First-principles data

compound; method; remark; calculated energy gap excluding band tails [eV]
amorphous Ge35Ga15S50; HSE06 hybrid DFT; a learned potential made the glass; 2.19
a-Ge₄₀Sb₁₅S₄₅ (at.%); HSE06 hybrid DFT; a learned potential made the glass; 1.84
a-Ga₁₅Ge₃₂.₅S₅₂.₅ (at.%); HSE06 hybrid DFT; a learned potential made the glass; 2.47
amorphous As40Se60; HSE06 hybrid DFT; a learned potential made the glass; 2.14
amorphous Ge34As11Ga7S48; r2SCAN+D3; a learned potential made the glass; 1.77
a-Ga₁₃Ge₁₉Te₆₈ (at.%); HSE06 hybrid DFT; a learned potential made the glass; 1.34
a-Ga₁₅Ge₂₅S₆₀ (at.%); HSE06 hybrid DFT; a learned potential made the glass; 2.82
a-Ge₂₉As₂₄S₄₇ (at.%); r2SCAN+D3; a learned potential made the glass; 1.79
amorphous As27Sb18Te45.1Se9.9; HSE06 hybrid DFT; a learned potential made the glass; 1.37
a-Ge₂₁As₃₉S₄₀ (at.%); r2SCAN+D3; a learned potential made the glass; 1.71
a-Ge₁₁.₅As₂₄Se₃₈.₁S₂₆.₄ (at.%); HSE06 hybrid DFT; a learned potential made the glass; 2.53
amorphous Ge29As24Se47; HSE06 hybrid DFT; a learned potential made the glass; 1.89
a-Si₁₈As₂₇S₅₅ (at.%); r2SCAN+D3; a learned potential made the glass; 2.46
a-Ga₁₅Ge₄₀As₅S₄₀ (at.%); HSE06 hybrid DFT; a learned potential made the glass; 1.95
a-Ge₁₅S₈₅ (at.%); HSE06 hybrid DFT; a learned potential made the glass; 3.26